{"formula": "cubic TiIrCuAl", "sg": "F-43m", "xc": "DFT (LDA)", "DOS near E_F (about ±0.2 eV) [states/eV per atom]": 0.845, "mean Fermi velocity ⟨v_F⟩ [10⁵ m/s]": 2.702}